First-principles data

Calculations on La2SbO(001) (space group P4/nmm, no. 129) with r2SCAN yield a work function Φ of 1.82 eV.
Calculations on PrMg2Ni7Al2(11-26) (space group R-3m, no. 166) (no spin) with r2SCAN yield a work function Φ of 3.93 eV.